Calculated properties

formula & system & theory & remark & result \\
\hline
excess Ge atom in a SiC:H dielectric with 42% H & q = 0, mean over supercells & r2SCAN meta-GGA & the glass is a bond-switching model & total magnetic moment in the initial state of migration 0.0 μ_B; d$_{NN}$(Ge) in the initial state of migration 1.67 Å; strain energy of the glass in the initial state of migration 6.20 eV \\
amorphous multicomponent oxide with In, Ga and Zn cations in a mole ratio of 3:2:1 & O atom (bonded to 2 In, 1 Ga and 1 Zn; 2.80 Å from the defect) at an O vacancy (charge 0; the missing O was bonded to 1 In, 1 Ga and 1 Zn; nearest metals Zn at 1.5 Å, Ga at 1.7 Å, In at 2.5 Å, In at 3.1 Å and Ga at 3.4 Å) & r2SCAN meta-GGA & such values missed their lab check; a learned potential made the glass & ¹⁷O quadrupolar coupling constant C_Q 1.32 MHz; quadrupolar asymmetry 0.39 \\